AuCuIn2Sn4 (P2/m)
functional: DFT-PBEsol
average DOS within approximately ±0.4 eV of the Fermi level: 0.437 states/eV per atom

CsK2CoO2 (I4/mmm), neutral Cs vacancy, 30-atom cell
functional: DFT-PBEsol
M_tot per cell: 11 μB
maximum spin magnetic moment on a single atom: 1.758 μB

PbCN2 (Pnma), nanosheet, 1-layer
functional: HSE12s
theoretical lowest direct bandgap: 3.203 eV

MgZr4InC2 (P-6m2), V_In[0], calculated in a cell of 32 atoms
functional: DFT (r2SCAN)
average DOS within approximately ±0.4 eV of the Fermi level: 0.559 states/eV per atom

Sc7As2Te2 (Imm2), neutral As vacancy, 33-atom cell, from the pure elements
functional: DFT-PBEsol
E_f: 4.0 eV

Pd2Si (P31m), Ga_Si (site 2 of 2), 1-in-9 replacement
functional: vdW-DF-C09
remark: doubtful: it includes the strain energy of another functional's geometry
energy of substitution: 0.2 eV

HfSSe (P2_1/m), nanosheet, 1-layer
functional: r²SCAN+D3(BJ)
energy of cleavage: 0.3 J m⁻²

As2O3 (C2)
functional: r²SCAN+D3(BJ)
harmonic average of the effective mass of holes over crystal directions: 1.248 m0

ordered Mg0.4Cd0.6S0.4Se0.6(010) (Cm), 6.3 Å slab
functional: DFT (r2SCAN)
conduction band minimum below the vacuum level: 3.6 eV

GdHg, (110)-oriented film, ~13 Å thick, outermost Gd replaced by Mn
functional: hybrid DFT (HSE06)
net spin moment: 3.2 Bohr magnetons per atom

ordered In0.5Al0.5P0.25As0.75 (Pmm2), Si_P, 1-in-4 replacement
functional: DFT (r2SCAN)
a-axis lattice constant: 4.134 Å
unit-cell edge length b: 8.242 Å
cell length c: 5.868 Å
mean dopant–neighbour distance over the 4 closest atoms: 2.495 Å
volumetric strain based on volume per atom: 0.693 %

ordered W0.5Mo0.5S1.5Se0.5, In_W in a sheet, 1-in-6 replacement
functional: DFT-PBEsol
M_tot per cell: 1 μB
maximum spin magnetic moment on a single atom: 0.116 μB

CeNi2P2(100) (I4/mmm), 7.8 Å slab
functional: PBEsol+SOC
surface energy: 1.8 J m⁻²

Sn2Si6C7Ge (Cm), Sn_Si[0] (site 4 of 6), supercell size: 32 atoms, reference: pure elements
functional: hybrid DFT (HSE06)
remark: doubtful: it includes the strain energy of another functional's geometry
E_f: 2.0 eV

ZrRuNiIn(110) (F-43m), 6.7 Å slab
functional: BEEF-vdW
average DOS within approximately ±0.2 eV of the Fermi level: 0.788 states/eV per atom

ScAl4As3Se3 (Pmm2)
functional: PET-OMat-S (machine-learned potential)
Voigt–Reuss–Hill shear modulus: 16.02 GPa
polycrystalline Young's modulus (Hill): 42.26 GPa
frequency of the highest optical mode at Γ in the computed cell: 400.1 cm^-1
alloy formation enthalpy from the Pmm2 parent compounds Al5As3Se3 and Sc5As3Se3: 51.26 meV/atom
Poisson's ratio from the Hill-averaged bulk and shear moduli: 0.319
polycrystalline longitudinal elastic wave velocity v_l: 4.122 km s⁻¹